Computed values

- palladium tin selenide Pd5SnSe2 [I4/mmm, #139], two-dimensional structure, 1 layer thick: rVV10 (remark: doubtful) density of states within about 0.2 eV of the Fermi level 0.522 states/eV per atom
- La2Pd3Zn6 [P-62m], (10-10) surface, 19.8 Å film: GGA-PBEsol density of states within about 0.2 eV of the Fermi level 0.501 states/eV per atom
- Ir2Ni intermetallic [Immm, #71], (110) surface, 13.0 Å slab: optB88-vdW density of states within about 0.2 eV of the Fermi level 1.211 states/eV per atom
- MgIn2 intermetallic [Cm, #8], (010) surface, 8.4 Å slab: HSEsol (remark: doubtful) density of states within about 0.2 eV of the Fermi level 0.350 states/eV per atom
- CaIr2In7 intermetallic [I4/mmm, #139], (100) surface, 4.6 Å slab: HSE density of states within about 0.2 eV of the Fermi level 0.586 states/eV per atom
- ordered NbW0.5Mo0.5 [Fm-3m, #225]: r²SCAN density of states within about 0.2 eV of the Fermi level 0.577 states/eV per atom, mean Fermi velocity 8.141 10⁵ m/s
- Sr2PtSn6 [P-3m1], (0001) surface, 12.0 Å film: r²SCAN (remark: doubtful: the cells may differ in a second way, such as a distortion that only some of them made, so their differences needn't come from the stated change) density of states within about 0.2 eV of the Fermi level 0.534 states/eV per atom
- L12 PuPd3, (111) surface, 9.3 Å slab: GGA-PBEsol density of states within about 0.2 eV of the Fermi level 6.086 states/eV per atom
- Ta3Mo2Rh, (010) film, about 13 Å thick ({110} on the underlying cubic axes), with Cr for the outermost Mo: HSE density of states within about 0.2 eV of the Fermi level 0.510 states/eV per atom, spin polarisation near the Fermi level -33.55 %, largest spin moment on one atom 2.986 μB
- MgHf2Ni2 intermetallic, thin (100)-oriented layer, ca. 7 Å thick, in the ordered crystal's own setting: HSE density of states within about 0.2 eV of the Fermi level 0.495 states/eV per atom
- Mn2Fe2Co intermetallic [Fmmm, #69], (010) surface, 7.9 Å slab: SOGGA density of states within about 0.2 eV of the Fermi level 1.586 states/eV per atom, spin polarisation near the Fermi level 14.78 %, largest spin moment on one atom 2.779 μB
- HfTa6Mo2 intermetallic [C2/m, #12], (001) surface, 9.4 Å slab: r²SCAN+SOC density of states within about 0.2 eV of the Fermi level 0.883 states/eV per atom
- MoPt5 intermetallic [Cmmm, #65]: r²SCAN density of states within about 0.2 eV of the Fermi level 1.050 states/eV per atom
- manganese nickel sulfide MnNiS4 [C2/m, #12], two-dimensional structure, 2 monolayers: PBEsol+SOC density of states within about 0.2 eV of the Fermi level 0.395 states/eV per atom, largest spin moment on one atom 2.729 μB, largest orbital moment on one atom, in size 0.003 μB
- Ti3Cu2 intermetallic [I4/mmm, #139], (110) surface, 8.7 Å slab: BEEF-vdW density of states within about 0.2 eV of the Fermi level 1.053 states/eV per atom
- calcium copper platinum germanide CaCuPtGe2 [I-4m2, #119], (100) surface, 6.3 Å slab: r²SCAN+SOC (remark: doubtful) density of states within about 0.2 eV of the Fermi level 0.568 states/eV per atom
- Zr2PtGe [P21/m], (100) surface, 10.2 Å film: DFT-LDA density of states within about 0.2 eV of the Fermi level 0.706 states/eV per atom
- ZrCoPt2 intermetallic, thin (100)-oriented layer, film thickness ca. 8 Å, Miller indices {110} in the underlying tetragonal lattice, Fe substitution at the outermost Co positions: r²SCAN density of states within about 0.2 eV of the Fermi level 0.677 states/eV per atom, spin polarisation near the Fermi level -16.24 %, largest spin moment on one atom 3.481 μB
- Ti3MoC3N [R3m, #160], (11-20) surface, 4.5 Å slab: r²SCAN density of states within about 0.2 eV of the Fermi level 0.406 states/eV per atom
- Nb3Mo2Ru intermetallic, thin (010)-oriented layer, parent-cubic {110} orientation, with a thickness of about 14 Å: DFT-LDA (remark: doubtful) density of states within about 0.2 eV of the Fermi level 0.731 states/eV per atom
- NaCl-type cerium monoxide, (001) surface, 12.3 Å slab: r²SCAN density of states within about 0.2 eV of the Fermi level 1.563 states/eV per atom
- LaY4Al2 intermetallic [R-3m, #166], (10-11) surface, 9.0 Å slab: GGA-PBEsol density of states within about 0.2 eV of the Fermi level 1.186 states/eV per atom
- Au5Cu intermetallic [P-62m, #189], (10-10) surface, 4.2 Å slab: r²SCAN+SOC density of states within about 0.2 eV of the Fermi level 0.247 states/eV per atom
- LaY5Bi6 intermetallic [C2/m, #12], (010) surface, 20.0 Å slab: SOGGA density of states within about 0.2 eV of the Fermi level 0.250 states/eV per atom